{"compound": "Hf1 In1 N1 Ti1", "space_group": "P-3m1, #164", "method": "r2SCAN+rVV10", "shear modulus [GPa]": 104, "Young's modulus [GPa]": 254}
{"compound": "La4Ge2Bi", "space_group": "I-42d", "method": "r2SCAN+rVV10", "shear modulus [GPa]": 28, "Young's modulus [GPa]": 70}
{"compound": "Ag8 Se1", "space_group": "I4/mmm, #139", "method": "r2SCAN meta-GGA", "shear modulus [GPa]": 23, "Young's modulus [GPa]": 65}
{"compound": "Br8 Cd1 Tl6", "space_group": "Fm-3m, #225", "method": "r2SCAN+rVV10", "shear modulus [GPa]": 7, "Young's modulus [GPa]": 19}
{"compound": "Pd5 Si2", "space_group": "C2/c, #15", "method": "r2SCAN meta-GGA", "shear modulus [GPa]": 33, "Young's modulus [GPa]": 93}
{"compound": "sudburyite (PdSb)", "space_group": "P63/mmc", "method": "r2SCAN meta-GGA", "shear modulus [GPa]": 34, "Young's modulus [GPa]": 92}
{"compound": "Sr3Bi2O", "space_group": "Cmcm", "method": "r2SCAN meta-GGA", "shear modulus [GPa]": 22, "Young's modulus [GPa]": 54}
{"compound": "Cu2 Ge1 Te3", "space_group": "Imm2, #44", "method": "DFT-LDA", "shear modulus [GPa]": 26, "Young's modulus [GPa]": 68}
{"compound": "N2 O1 Zr2", "space_group": "C2/m, #12", "method": "r2SCAN meta-GGA", "shear modulus [GPa]": 93, "Young's modulus [GPa]": 245}
{"compound": "Au2 Bi2 Ca3", "space_group": "Cmmm, #65", "method": "r2SCAN meta-GGA", "shear modulus [GPa]": 18, "Young's modulus [GPa]": 49}
{"compound": "Ge1 La1 Zn3", "space_group": "I4mm, #107", "method": "r2SCAN meta-GGA", "shear modulus [GPa]": 53, "Young's modulus [GPa]": 131}
{"compound": "half-Heusler NbCoSb", "method": "r2SCAN meta-GGA", "shear modulus [GPa]": 59, "Young's modulus [GPa]": 157}
{"compound": "Ni1 O6 Pt2 Zn1", "space_group": "R3, #146", "method": "r2SCAN meta-GGA", "shear modulus [GPa]": 62, "Young's modulus [GPa]": 169}
{"compound": "Al1 O3 V1", "space_group": "R-3, #148", "method": "r2SCAN+U+rVV10", "shear modulus [GPa]": 116, "Young's modulus [GPa]": 300}
{"compound": "Ba3 Mg4 Y1", "space_group": "P4/mmm, #123", "method": "r2SCAN meta-GGA", "shear modulus [GPa]": 14, "Young's modulus [GPa]": 34}
{"compound": "Sb3 Sr5", "space_group": "P6_3/mcm, #193", "method": "r2SCAN meta-GGA", "shear modulus [GPa]": 21, "Young's modulus [GPa]": 51}
{"compound": "inverse spinel CuGa2O4", "space_group": "Imma, #74", "method": "r2SCAN+U", "shear modulus [GPa]": 82, "Young's modulus [GPa]": 217}
{"compound": "Cu5 Ni1", "space_group": "Cmmm, #65", "method": "r2SCAN meta-GGA", "shear modulus [GPa]": 63, "Young's modulus [GPa]": 168}
{"compound": "B2 Cu5 Zr1", "space_group": "Immm, #71", "method": "r2SCAN meta-GGA", "shear modulus [GPa]": 88, "Young's modulus [GPa]": 228}
{"compound": "C16 Os1 Si15", "space_group": "Cm, #8", "method": "r2SCAN meta-GGA", "shear modulus [GPa]": 183, "Young's modulus [GPa]": 431}
{"compound": "Eu2 Li1 Zn1", "space_group": "P4/mmm, #123", "method": "r2SCAN+rVV10", "shear modulus [GPa]": 17, "Young's modulus [GPa]": 41}
{"compound": "TiVGeC", "space_group": "P-3m1", "method": "r2SCAN meta-GGA", "shear modulus [GPa]": 121, "Young's modulus [GPa]": 297}
{"compound": "Ti3GeN", "space_group": "Cmcm", "method": "r2SCAN meta-GGA", "shear modulus [GPa]": 107, "Young's modulus [GPa]": 267}
{"compound": "ThCu5Al7", "space_group": "Imm2", "method": "r2SCAN meta-GGA", "shear modulus [GPa]": 79, "Young's modulus [GPa]": 195}
{"compound": "Ca1 O4 Rh2", "space_group": "Pnma, #62", "method": "r2SCAN meta-GGA", "shear modulus [GPa]": 88, "Young's modulus [GPa]": 230}
{"compound": "Co4 Ho1 Th1", "space_group": "F-43m, #216", "method": "r2SCAN meta-GGA", "shear modulus [GPa]": 44, "Young's modulus [GPa]": 117}
{"compound": "Ti1 V1", "space_group": "P2_1/m, #11", "method": "r2SCAN+rVV10", "shear modulus [GPa]": 40, "Young's modulus [GPa]": 109}
{"compound": "Ca3 In2 Mg1", "space_group": "Cmmm, #65", "method": "r2SCAN meta-GGA", "shear modulus [GPa]": 21, "Young's modulus [GPa]": 52}
{"compound": "LiPa3O8", "space_group": "C2", "method": "r2SCAN meta-GGA", "shear modulus [GPa]": 63, "Young's modulus [GPa]": 166}
{"compound": "Bi5 Te1 Y6", "space_group": "C2/m, #12", "method": "r2SCAN+rVV10", "shear modulus [GPa]": 38, "Young's modulus [GPa]": 95}
{"compound": "ordered Hg0.5Zn0.5S", "space_group": "R3m, #160", "method": "r2SCAN+rVV10", "shear modulus [GPa]": 21, "Young's modulus [GPa]": 57}
{"compound": "Cu1 Ga2 Ta1", "space_group": "P4/mmm, #123", "method": "r2SCAN meta-GGA", "shear modulus [GPa]": 85, "Young's modulus [GPa]": 217}